Computed values

C in place of one Ti atom 4.2 Å below the Si-terminated C49-TiSi2(021) surface, axes a < c < b, C relaxes off the site | rev-vdW-DF2 (remark: the real surface would probably be partly covered by its own adatoms) | height of C relative to the top atomic plane of the clean surface: -2.75 Å | C displacement from the ideal lattice site: 1.72 Å | d_min(C–Si): 1.85 Å | d_min(C–Ti): 2.07 Å | Bader charge on C: -2.28 e | Δr_max (host atoms): 0.24 Å
C in place of one Mo atom in the top plane of the Mo(111) surface, C relaxes off the site | rev-vdW-DF2 | height of C relative to the top atomic plane of the clean surface: -0.47 Å | C displacement from the ideal lattice site: 0.97 Å | d_min(C–Mo): 2.10 Å | Bader charge on C: -1.15 e | Δr_max (host atoms): 0.18 Å